With r²SCAN-D4/SMD//B3LYP-D4, we obtain for the aqueous cleavage of the Zr-N bond of ZrF3-NHZr(OH)3 (a cluster model of the oxidised surface of a nitride of Zr) by acid hydrolysis with H3O⁺ (3 further explicit waters, etchant at 1 mol/L, hydrolysis) (remark: this method missed its lab check; includes the metal's uptake of water; the metal may hold too few waters; forms with a further bridge, which can be much lower, were left out) a Gibbs free energy of the reactant complex relative to the separated reactants at 25 °C of -177.9 kJ mol⁻¹ and a Gibbs energy of the transition state relative to the separated reactants (Zr-N breaking and H transfer, 25 °C) of -117.8 kJ mol⁻¹.